[r2SCAN on r2SCAN+rVV10 geometries] HfO2 in the amorphous state, reaction Hf-O + NH3 → Hf-NH2 + H-O of one molecule with one Hf-O bond, at one 2.2 Å bond picked as typical, with the attacked Hf bonded to 6 O, and the leaving O to 4 Hf at angles of 99°, 102° and 105° to the bond (remark: the same calculation in r2SCAN+rVV10 missed its lab check on reaction energies; a learned potential made the glass; other bonds change too; the search is unsure in glasses with a metal; the attacked bond doesn't fully break): ΔEr with respect to the isolated gas molecule and the empty glass host (exothermic if < 0) = 2.27 eV
[ωB97M-V//ωB97X-D3(BJ)] loss of Cl⁻ from gaseous SiH2FCl⁻ to give SiH2F (remark: not checked against measurements; the ion is at best metastable): fragmentation energy at 0 K = 1.15 eV